Relaxed structures from a DFT study of these cases:
- a regular As-As bond with added NH near the interface of Al2O3 on As-terminated In0.5Ga0.5As(001)
- a regular As-As bond near the interface of Al2O3 on As-terminated In0.5Ga0.5As(001)

They can include metastable forms and reference structures, such as a clean host or a free molecule. Learned potentials proposed many of the starting structures, and made any amorphous part.

A periodic cell (Al58As56Ga24H5In24NO81), relaxed in r2SCAN:
249
Lattice="11.849 0 0 0 11.7451 0 -0.5169 -0.4714 31.2563" pbc="T T T"
As 0.943 0.701 0.238
As 7.977 2.098 0.224
As 4.152 4.682 0.181
As 8.129 7.71 0.261
As 10.638 4.759 0.373
H 5.256 5.702 0.414
As 0.653 6.437 0.469
As 3.5 9.321 0.635
As 9.622 9.664 0.64
In 11.806 2.709 1.572
In 5.814 8.679 1.562
Ga 2.664 11.42 1.611
In 5.739 2.884 1.659
Ga 8.544 11.713 1.73
Ga 9.017 5.868 1.842
Ga 2.623 5.662 1.879
In 11.706 8.538 1.875
As 4.134 1.24 3
As 10.1 1.324 3.113
As 7.401 4.347 3.102
As 4.2 7.124 3.167
As 7.289 10.115 3.21
As 1.441 4.054 3.29
As 1.409 10.059 3.292
As 10.155 7.204 3.499
Ga 8.7 2.755 4.573
In 5.674 11.589 4.634
Ga 2.872 2.643 4.66
In 5.727 5.637 4.674
Ga 2.822 8.562 4.662
In 11.6 11.531 4.658
In 11.736 5.567 4.772
Ga 8.676 8.658 4.76
As 1.457 1.189 6.106
As 7.352 1.267 6.075
As 4.207 4.101 6.15
As 7.328 7.108 6.148
As 4.148 10.062 6.131
As 10.054 4.13 6.152
As 1.486 7.093 6.158
As 10.075 10.071 6.193
In 5.795 2.664 7.645
In 11.708 2.66 7.573
Ga 2.832 5.594 7.576
Ga 8.709 5.629 7.611
In 11.698 8.547 7.618
In 5.744 8.581 7.596
Ga 2.781 11.48 7.627
Ga 8.698 11.538 7.579
As 10.109 1.19 9.034
As 1.457 4.142 9.028
As 4.189 7.049 9.036
As 7.368 10.032 9.036
As 4.182 1.184 9.099
As 7.376 4.149 9.111
As 10.09 7.073 9.092
As 1.444 9.999 9.114
Ga 8.775 2.636 10.509
Ga 2.814 2.697 10.514
In -0.154 5.556 10.527
Ga 2.839 8.477 10.518
Ga 8.702 8.565 10.533
In 5.747 5.613 10.566
In 5.786 11.431 10.555
In 11.66 11.469 10.558
As 7.442 1.143 11.977
As 1.431 1.247 11.951
As 10.14 4.04 11.996
As 1.494 6.982 11.975
As 7.342 7.087 12.016
As 4.239 9.892 11.99
As 10.055 10.008 12.035
As 4.175 4.122 12.051
Ga 8.716 5.523 13.35
In -0.141 8.462 13.346
Ga 2.839 11.457 13.256
In 5.855 2.613 13.406
In -0.117 2.632 13.572
Ga 2.797 5.558 13.563
In 5.793 8.487 13.631
Ga 8.738 11.484 13.583
As 1.406 10.086 14.649
As 4.244 1.067 14.733
As 10.157 6.898 14.732
As 7.418 4.082 14.882
As 10.161 1.187 15.117
As 1.474 4.047 15.128
As 4.099 7.033 15.096
As 7.422 9.992 15.093
Ga 2.723 8.809 16.247
Ga 2.924 2.346 16.332
Ga 8.982 8.388 16.272
In 5.699 5.369 16.421
In -0.138 11.232 16.439
Ga 8.801 2.782 16.497
In -0.272 5.541 16.471
In 5.619 11.412 16.475
As 7.486 6.873 17.546
As 0.747 7.787 17.451
H 5.78 8.622 17.457
H 8.415 0.228 17.817
As 2.026 0.44 17.775
As 7.326 1.282 17.804
As 4.519 3.411 17.831
As 10.688 9.302 17.872
As 3.679 10.326 17.96
As 9.974 4.378 18.188
N 6.047 7.945 18.157
H 1.167 7.587 18.894
Al 2.962 4.095 19.432
O 1.337 4.747 19.746
O 9.613 -0.263 19.758
Al -0.194 3.731 19.823
Al 8.559 6.07 19.804
O 0.033 1.931 19.926
Al 6.228 8.165 19.9
Al 1.629 1.082 20.113
Al 7.479 1.803 20.229
O 9.431 7.503 20.21
O 4.589 0.519 20.282
O 6.795 9.78 20.254
O 6.868 6.538 20.4
Al 10.41 1.048 20.495
O 9.161 2.34 20.521
O 2.713 2.568 20.521
Al 4.502 2.161 20.622
O 3.749 5.295 20.567
Al 8.325 10.686 20.558
O 6.138 2.907 20.684
Al 5.647 11.061 20.85
Al 2 5.925 21.042
O 7.203 0.261 21.09
Al 5.287 6.05 21.107
O 4.961 7.803 21.128
O 1.283 -0.069 21.344
O 8.644 5.021 21.437
O 2.427 7.591 21.425
O 11.126 3.879 21.548
Al 9.968 8.257 21.627
O 0.251 6.438 21.697
Al 9.298 3.442 21.94
O -0.254 9.018 21.912
O 9.137 9.862 21.886
Al 3.742 8.633 22.138
O 4.632 10.263 22.105
O 10.564 0.734 22.269
O 4.368 2.778 22.417
Al 6.14 3.422 22.441
Al 0.723 10.476 22.414
O 1.929 4.835 22.498
O 6.114 5.229 22.481
Al 0.986 7.876 22.468
O 7.772 2.652 22.627
Al 0.117 4.989 22.643
Al 2.702 3.305 22.798
Al 7.877 5.99 22.756
O 9.233 7.227 22.939
O 2.072 9.442 23.004
Al 9.761 10.828 23.229
Al 11.389 1.907 23.321
O 1.223 2.498 23.316
O 10.08 3.076 23.625
O 5.883 0.854 23.741
Al 4.773 11.108 23.67
O 3.998 7.812 23.769
O 11.453 10.756 23.854
O 8.497 0.061 23.989
Al 7.502 1.526 23.961
O 3.527 0.627 24.183
O 7.031 7.128 24.21
O 1.132 7.468 24.194
O 6.064 3.261 24.292
O 8.286 4.953 24.282
O 11.417 5.226 24.335
O 6.123 10.121 24.405
Al 4.641 2.049 24.457
O 9.052 9.472 24.531
O 3.211 3.383 24.62
Al 8.768 7.74 24.584
Al 2.56 8.645 24.662
Al 5.341 7.283 24.774
Al 9.896 4.369 24.859
O 3.752 10.062 24.909
O -0.062 1.463 25.012
Al 6.645 4.768 25.023
Al 7.73 10.506 24.972
Al 1.498 2.449 25.225
O 5.062 5.581 25.274
Al -0.131 -0.227 25.419
Al 0.751 6.164 25.361
Al 3.015 -0.209 25.729
O 7.9 1.735 25.759
Al 3.569 4.707 25.817
O 2.423 5.977 25.946
O 9.556 7.027 25.939
Al 5.33 9.934 26.031
O 1.358 10.796 25.959
O 2.433 1.382 26.323
O 4.937 2.065 26.273
O 0.969 3.743 26.254
O 5.318 8.174 26.319
O 9.835 3.529 26.412
O 2.243 8.505 26.404
O 10.307 0.09 26.484
Al 9.53 1.732 26.562
O 7.129 10.318 26.613
Al 6.571 2.436 26.713
O 6.83 4.201 26.68
O 4.43 11.21 26.91
O 0.259 6.771 26.964
Al 10.53 7.629 27.256
O 11.137 9.315 27.289
Al 1.127 9.617 27.395
O 3.488 3.927 27.454
Al 2.126 7.031 27.522
Al 3.507 2.11 27.556
Al 1.111 3.715 27.989
Al 5.202 7.684 28.044
Al 10.624 10.894 28.004
O 9.387 1.989 28.335
Al 9.69 3.769 28.271
Al 6.761 4.923 28.289
O 3.836 6.588 28.254
Al 7.702 10.072 28.276
O 6.907 2.099 28.384
O 6.593 6.655 28.408
O 8.428 8.516 28.367
O 0.468 11.2 28.382
O 1.855 2.198 28.656
O 11.348 4.172 28.656
O 8.46 4.967 28.733
O 1.687 5.366 28.699
O 1.75 8.5 28.719
O 9.054 11.173 28.739
Al 4.758 11.292 28.672
O 10.316 6.818 28.849
O 4.708 9.222 28.785
O 4.462 1.409 28.918
Al 3.636 4.949 28.979
O 6.553 11.234 29.018
Al 8.43 6.907 29.1
Al 8.004 0.876 29.177
O 5.44 4.171 29.176
O 2.983 11.094 29.209
Al -0.089 5.808 29.298
Al 1.559 0.517 29.374
Al 3.07 9.325 29.603
Al 5.695 2.434 29.68
H 9.536 9.39 30.467

A periodic cell (Al58As56Ga24H5In24NO81), relaxed in r2SCAN:
249
Lattice="11.849 0 0 0 11.7451 0 -0.5169 -0.4714 31.2563" pbc="T T T"
As 0.927 0.734 0.226
As 7.947 2.076 0.243
As 4.136 4.705 0.202
As 8.12 7.741 0.26
As 10.651 4.833 0.402
H 5.244 5.729 0.395
As 0.674 6.5 0.498
As 3.473 9.353 0.64
As 9.606 9.7 0.638
In 11.806 2.755 1.566
In 5.797 8.719 1.56
Ga 2.652 11.468 1.605
Ga 8.526 0.004 1.745
In 5.723 2.939 1.686
Ga 2.627 5.71 1.903
Ga 9.009 5.938 1.86
In 11.698 8.611 1.883
As 4.111 1.3 3.009
As 10.088 1.383 3.108
As 7.391 4.415 3.11
As 4.191 7.185 3.18
As 7.262 10.172 3.209
As 1.424 4.11 3.297
As 1.4 10.131 3.303
As 10.146 7.283 3.51
Ga 8.695 2.829 4.573
In 5.664 11.664 4.638
Ga 2.856 2.718 4.673
In 5.72 5.714 4.693
Ga 2.816 8.636 4.671
In 11.592 11.616 4.668
In 11.728 5.642 4.775
Ga 8.665 8.749 4.764
As 1.431 1.288 6.12
As 7.331 1.36 6.076
As 4.136 10.148 6.134
As 4.179 4.192 6.162
As 10.03 4.225 6.151
As 1.466 7.181 6.163
As 7.3 7.223 6.151
As 10.049 10.175 6.203
Ga 8.678 -0.089 7.596
In 5.776 2.765 7.65
In 11.684 2.772 7.586
Ga 2.805 5.694 7.594
Ga 8.679 5.745 7.593
In 5.738 8.704 7.628
In 11.681 8.652 7.616
Ga 2.771 11.58 7.615
As 4.167 7.164 9.041
As 4.152 1.291 9.093
As 10.07 1.329 9.056
As 1.413 4.263 9.055
As 7.343 4.285 9.095
As 10.043 7.199 9.071
As 1.427 10.121 9.095
As 7.337 10.187 9.079
In 11.663 -0.136 10.535
Ga 2.783 2.796 10.508
Ga 8.732 2.807 10.516
In 11.611 5.687 10.528
Ga 2.816 8.608 10.504
Ga 8.697 8.71 10.54
In 5.758 -0.138 10.611
In 5.719 5.732 10.577
As 1.408 7.146 11.921
As 1.396 1.381 11.973
As 7.37 1.407 12.022
As 4.134 4.223 12.034
As 10.073 4.192 12.049
As 7.325 7.224 12.003
As 4.201 10.026 11.995
As 10.071 10.171 12.018
Ga 2.813 -0.156 13.275
Ga 2.669 5.649 13.433
Ga 8.676 5.717 13.411
In -0.11 8.668 13.381
Ga 8.748 -0.028 13.486
In -0.158 2.777 13.598
In 5.805 2.853 13.56
In 5.799 8.64 13.614
As 10.149 7.119 14.748
As 4.17 1.217 14.776
As 1.383 10.297 14.758
As 3.959 7.131 14.874
As 7.491 10.228 14.932
As 10.102 1.363 15.142
As 1.423 4.213 15.132
As 7.264 4.476 15.089
H 7.525 6.915 16.132
Ga 9.027 8.723 16.24
Ga 2.772 8.892 16.194
In 5.679 -0.235 16.349
Ga 2.754 2.422 16.388
Ga 8.671 2.966 16.465
In 11.561 5.757 16.469
In -0.123 -0.227 16.602
In 5.195 5.566 16.573
N 7.691 7.537 16.921
As 0.773 7.962 17.475
H 8.459 0.358 17.744
As 2.083 0.527 17.782
As 7.327 1.366 17.77
As 4.509 3.371 17.787
As 6.058 7.771 17.775
As 4.47 9.698 17.81
As 10.697 9.457 17.927
As 9.99 4.523 18.241
H 1.181 7.724 18.916
Al 2.987 3.954 19.451
O 9.608 -0.234 19.746
O 1.395 4.68 19.753
Al -0.179 3.757 19.859
O 6.877 5.904 19.876
O -0.007 1.971 19.965
Al 8.632 5.737 19.958
Al 6.887 7.863 20.016
Al 1.565 1.06 20.076
Al 7.464 1.766 20.195
O 6.923 9.647 20.186
O 4.521 0.376 20.321
O 8.748 7.52 20.406
Al 10.4 1.062 20.503
O 9.134 2.349 20.525
O 3.815 5.178 20.548
Al 8.33 10.689 20.519
O 2.73 2.505 20.655
O 6.095 2.814 20.712
Al 5.63 10.861 20.659
Al 4.491 1.99 20.76
Al 5.465 5.752 20.908
O 7.133 0.191 20.97
Al 2.121 5.858 21.04
O 5.453 7.518 21.177
O 1.141 -0.105 21.29
O 2.629 7.532 21.415
O 11.145 3.876 21.59
O 8.748 4.981 21.6
O 0.38 6.405 21.604
Al 9.841 8.263 21.664
O -0.309 8.909 21.85
O 9.12 9.886 21.884
Al 9.336 3.344 22.017
Al 4.12 8.342 22.044
O 4.73 10.057 22.029
O 10.498 0.748 22.284
O 6.236 5.131 22.43
Al 1.075 7.866 22.396
Al 0.655 10.416 22.376
O 4.407 2.674 22.499
Al 6.177 3.334 22.47
O 1.986 4.778 22.5
Al 0.182 5 22.63
O 7.797 2.566 22.65
Al 2.707 3.212 22.753
Al 7.925 5.908 22.922
O 9.283 7.179 22.989
O 1.941 9.409 23.034
Al 9.737 10.866 23.221
Al 11.409 1.854 23.343
O 1.235 2.435 23.314
Al 4.791 10.993 23.594
O 5.889 0.76 23.746
O 10.101 3.013 23.678
O 4.087 7.729 23.741
O 11.412 10.737 23.825
O 8.472 0.034 24.016
Al 7.473 1.492 24.02
O 3.531 0.528 24.125
O 1.223 7.317 24.098
O 7.088 7.07 24.232
O 6.115 3.157 24.32
O 11.444 5.181 24.319
Al 4.634 1.953 24.442
O 8.313 4.865 24.386
O 6.134 10.021 24.378
O 9.058 9.448 24.533
O 3.221 3.307 24.619
Al 8.808 7.726 24.628
Al 2.576 8.58 24.577
Al 5.392 7.192 24.791
Al 9.958 4.305 24.906
O 3.766 9.98 24.858
O -0.037 1.404 25.021
Al 7.718 10.458 24.968
Al 6.678 4.636 25.108
Al 1.52 2.395 25.217
O 5.114 5.486 25.271
Al 0.815 6.092 25.325
Al -0.134 -0.285 25.407
Al 3.019 -0.289 25.681
O 7.897 1.67 25.813
Al 3.6 4.622 25.812
O 2.475 5.907 25.94
O 1.356 10.741 25.939
O 9.574 6.969 25.959
Al 5.322 9.856 26
O 0.976 3.691 26.242
O 2.454 1.309 26.291
O 4.939 1.977 26.267
O 5.332 8.097 26.322
O 2.239 8.441 26.334
O 10.313 0.036 26.487
O 9.86 3.46 26.452
Al 9.528 1.668 26.604
O 7.112 10.261 26.603
Al 6.555 2.334 26.77
O 6.821 4.098 26.755
O 0.297 6.711 26.91
O 4.417 11.12 26.885
Al 10.586 7.55 27.248
O 11.147 9.249 27.269
Al 1.14 9.556 27.352
Al 3.5 2.039 27.544
O 3.51 3.859 27.453
Al 2.146 6.979 27.485
Al 1.105 3.661 27.981
Al 10.625 10.821 27.997
Al 5.21 7.621 28.054
Al 9.694 3.708 28.308
O 3.839 6.527 28.25
Al 7.693 10.018 28.267
O 9.381 1.932 28.375
O 6.899 2.023 28.434
Al 6.76 4.849 28.35
O 6.595 6.585 28.428
O 8.413 8.464 28.369
O 0.466 11.131 28.376
O 1.852 2.135 28.623
O 11.355 4.105 28.685
O 1.685 5.299 28.699
O 1.772 8.443 28.671
O 9.05 11.115 28.728
Al 4.752 11.221 28.652
O 8.467 4.913 28.764
O 10.344 6.758 28.84
O 4.704 9.16 28.785
O 4.454 1.34 28.907
Al 3.623 4.892 28.979
O 6.546 11.171 29.019
Al 8.444 6.86 29.102
Al 8.002 0.807 29.213
O 5.426 4.1 29.215
O 2.974 11.038 29.184
Al 1.552 0.461 29.354
Al -0.084 5.733 29.354
Al 3.06 9.276 29.59
Al 5.67 2.358 29.709
H 9.518 9.426 30.466

A periodic cell (Al58As56Ga24H5In24NO81), relaxed in r2SCAN:
249
Lattice="11.849 0 0 0 11.7451 0 -0.5169 -0.4714 31.2563" pbc="T T T"
As 0.941 0.718 0.217
As 7.939 2.05 0.238
As 4.131 4.682 0.198
As 8.113 7.715 0.251
As 10.632 4.787 0.397
H 5.239 5.7 0.416
As 0.652 6.457 0.494
As 3.469 9.323 0.621
As 9.595 9.674 0.643
In 11.794 2.718 1.571
In 5.786 8.687 1.558
Ga 2.645 11.431 1.603
In 5.713 2.901 1.681
Ga 8.511 11.717 1.749
Ga 2.612 5.673 1.901
Ga 8.995 5.9 1.853
In 11.681 8.567 1.885
As 4.102 1.261 3.019
As 10.075 1.345 3.118
As 7.378 4.377 3.114
As 4.173 7.152 3.185
As 7.247 10.133 3.22
As 1.409 4.075 3.306
As 1.386 10.091 3.302
As 10.126 7.24 3.516
Ga 8.68 2.79 4.583
Ga 2.841 2.676 4.681
In 5.703 5.673 4.694
Ga 2.794 8.597 4.68
In 5.646 11.619 4.655
In 11.577 11.57 4.674
In 11.708 5.6 4.787
Ga 8.643 8.701 4.776
As 1.416 1.24 6.134
As 7.319 1.316 6.092
As 4.166 4.15 6.172
As 10.016 4.179 6.173
As 1.448 7.137 6.18
As 7.279 7.171 6.171
As 4.112 10.101 6.157
As 10.034 10.126 6.213
In 11.669 2.717 7.606
Ga 2.791 5.646 7.608
Ga 8.663 5.696 7.619
In 5.698 8.634 7.65
In 11.658 8.603 7.635
Ga 2.748 11.535 7.644
Ga 8.661 11.601 7.608
In 5.761 2.721 7.663
As 4.14 1.251 9.12
As 10.062 1.262 9.079
As 1.408 4.208 9.072
As 7.323 4.235 9.124
As 4.133 7.098 9.091
As 10.029 7.148 9.105
As 1.404 10.063 9.127
As 7.308 10.124 9.079
Ga 8.72 2.744 10.525
Ga 2.782 2.763 10.546
In 11.626 5.639 10.548
In 5.696 5.664 10.627
Ga 2.773 8.547 10.555
Ga 8.648 8.65 10.552
In 5.736 11.536 10.618
In 11.639 11.539 10.58
As 1.409 1.315 11.993
As 7.36 1.322 12.022
As 10.074 4.135 12.04
As 1.38 7.088 12.012
As 7.272 7.194 12.045
As 4.183 9.963 12.025
As 10.008 10.106 12.043
As 4.119 4.169 12.126
Ga 2.784 11.501 13.311
Ga 8.639 5.639 13.373
In 11.593 8.553 13.425
Ga 8.691 -0.107 13.534
In -0.149 2.719 13.58
In 5.784 2.705 13.584
Ga 2.71 5.66 13.556
In 5.737 8.596 13.701
As 1.297 10.192 14.718
As 10.011 7.005 14.83
As 4.218 1.018 14.874
As 7.307 4.337 15
As 7.452 10.148 15.032
As 10.122 1.308 15.132
As 1.425 4.129 15.144
As 4.006 7.097 15.083
Ga 2.657 8.861 16.229
Ga 2.911 2.447 16.345
Ga 8.759 2.966 16.432
Ga 8.827 8.504 16.389
In 11.534 5.645 16.46
In -0.233 11.345 16.541
In 5.821 -0.225 16.604
In 5.654 5.657 16.649
As 0.678 7.851 17.453
As 6.735 7.851 17.461
H 8.549 0.475 17.84
As 1.95 0.587 17.827
As 7.42 1.488 17.796
As 4.556 3.462 17.799
As 10.626 9.339 17.953
H 5.401 9.61 18.179
As 10.001 4.476 18.258
As 3.121 10.191 18.313
N 5.011 10.528 18.464
H 1.117 7.599 18.881
Al 3.009 4.007 19.45
O 1.404 4.709 19.739
O 9.624 -0.248 19.764
Al -0.147 3.754 19.873
O 6.895 5.874 19.854
Al 6.963 7.85 19.862
O 0.046 1.965 19.962
Al 8.648 5.723 19.964
Al 1.647 1.087 20.195
Al 7.478 1.815 20.22
O 6.963 9.604 20.153
O 8.806 7.483 20.406
Al 5.524 10.876 20.355
O 4.351 0.443 20.498
Al 10.432 1.052 20.498
O 9.171 2.349 20.525
Al 8.294 10.692 20.505
O 3.827 5.201 20.555
O 2.727 2.581 20.669
O 6.103 2.865 20.718
O 7.054 0.203 20.801
Al 4.494 2.066 20.804
Al 5.488 5.776 20.886
Al 2.128 5.887 21.036
O 5.45 7.537 21.027
O 1.148 -0.071 21.359
O 2.632 7.559 21.391
O 11.173 3.879 21.596
O 8.77 4.976 21.605
O 0.38 6.426 21.586
Al 9.843 8.281 21.657
O -0.308 8.929 21.846
O 9.113 9.904 21.878
O 4.734 10.058 21.91
Al 9.361 3.343 22.018
Al 4.163 8.356 21.965
O 10.516 0.766 22.282
O 6.257 5.178 22.427
Al 1.082 7.885 22.38
Al 0.648 10.422 22.399
O 4.421 2.763 22.516
Al 6.2 3.382 22.474
O 1.993 4.826 22.506
O 7.806 2.568 22.617
Al 0.189 5.032 22.628
Al 2.72 3.272 22.777
Al 7.953 5.931 22.914
O 9.307 7.192 22.992
O 1.928 9.418 23.036
Al 9.739 10.879 23.209
Al 11.429 1.873 23.335
O 1.249 2.476 23.312
Al 4.806 11.014 23.468
O 5.899 0.793 23.701
O 10.109 3.019 23.68
O 4.122 7.741 23.679
O 11.404 10.746 23.832
O 8.473 0.054 23.992
Al 7.479 1.515 24.007
O 3.546 0.551 24.079
O 1.246 7.309 24.076
O 7.111 7.085 24.23
O 6.152 3.176 24.317
O -0.397 5.193 24.317
O 6.135 10.048 24.312
Al 4.65 1.967 24.419
O 8.333 4.88 24.381
Al 2.603 8.585 24.538
O 9.064 9.466 24.524
O 3.232 3.331 24.627
Al 8.826 7.745 24.625
Al 5.406 7.207 24.754
O 3.776 9.998 24.797
Al 9.97 4.316 24.904
Al 7.711 10.47 24.922
O -0.015 1.417 25.008
Al 6.7 4.663 25.106
Al 1.533 2.413 25.211
O 5.131 5.505 25.259
Al 0.832 6.101 25.315
Al -0.122 -0.268 25.401
Al 3.035 -0.275 25.628
O 7.91 1.681 25.804
Al 3.625 4.641 25.811
O 2.491 5.918 25.934
Al 5.315 9.877 25.929
O 1.372 10.761 25.921
O 9.59 6.985 25.956
O 4.956 1.985 26.246
O 0.984 3.704 26.242
O 2.474 1.319 26.265
O 5.328 8.119 26.283
O 2.259 8.456 26.301
O 10.331 0.058 26.482
O 9.869 3.472 26.452
Al 9.537 1.682 26.6
O 7.107 10.267 26.558
Al 6.568 2.349 26.757
O 6.829 4.113 26.751
O 4.415 11.121 26.849
O 0.319 6.722 26.904
Al 10.608 7.564 27.238
O 11.166 9.263 27.253
Al 1.162 9.573 27.323
O 3.531 3.867 27.446
Al 3.515 2.046 27.52
Al 2.168 7.003 27.459
Al 1.113 3.665 27.979
Al 5.221 7.638 28.018
Al 10.64 10.832 27.985
O 3.853 6.539 28.234
Al 7.699 10.029 28.22
Al 9.703 3.718 28.308
Al 6.767 4.862 28.346
O 9.388 1.941 28.372
O 6.91 2.042 28.425
O 6.603 6.599 28.4
O 8.418 8.477 28.353
O 0.482 11.141 28.363
O 1.864 2.138 28.609
O 1.792 8.458 28.644
Al 4.761 11.221 28.614
O 11.364 4.117 28.683
O 1.702 5.299 28.7
O 9.058 11.119 28.705
O 8.476 4.929 28.757
O 10.36 6.774 28.831
O 4.719 9.171 28.768
O 4.466 1.345 28.881
Al 3.63 4.904 28.969
O 6.557 11.184 28.977
Al 8.452 6.872 29.079
Al 8.003 0.808 29.194
O 5.436 4.114 29.219
O 2.992 11.045 29.178
Al 1.569 0.465 29.341
Al -0.064 5.748 29.333
Al 3.078 9.282 29.575
Al 5.673 2.364 29.694
H 9.5 9.416 30.47
